Calculated properties

DFT-HSE06 gives O at the N position (next to 3 Nb and 3 Ta) in Nb4TaHfN6 (P-6m2) (1 in 24) a DOS within ~0.4 eV of EF of 0.140 states/eV per atom.

DFT-PBEsol gives a MoZr5(1 0 1) slab (P4/mmm) (6.4 Å film) a DOS within ~0.2 eV of EF of 1.399 states/eV per atom.

DFT (LDA) predicts that Al3ZnLa3Si2 (P-62m) (remark: doubtful: it includes the strain energy of another functional's geometry) has a formation energy from the elements of -0.53 eV per atom.

HSEsol predicts that the (10-10) surface of TaCo3 (P63/mmc) (8.8 Å film) has a workfunction of 4.73 eV.

DFT-r2SCAN gives Al at the Si position (site 5 of 6) in Si3GeSn2 (P3m1) (1 in 18) an energy of substitution of 0.22 eV.

HSE03 gives an In5Cl3I2(1 0 0) slab (C2/m) (19.0 Å film) a computed energy band gap of 2.10 eV.

DFT-HSE06 predicts that Pd9Nb2Y (P4/mmm) has a DOS within ~0.4 eV of EF of 0.708 states/eV per atom.

DFT-HSE06 gives a L10 IrTa(1 1 0) slab (4.0 Å film) a DOS within ~0.2 eV of EF of 0.867 states/eV per atom.